DFT results

[HSE06] In2TeSe in Fmmm, (010) in-plane biaxial strain of -2.25%: atomic volume = 30.1 A^3/atom